The reaction Al(OH)2* + F* → Al vacancy + AlF(OH)2(g) at a top Al atom (originally bonded to 3 O and 3 F) on fluorinated α-Al2O3(0001), with 15.3 F per nm² (1.37 nm² cell) was studied in r2SCAN+rVV10 (remark: not checked against measurements), where its desorption energy (E_des) of the etch product equals 5.18 eV.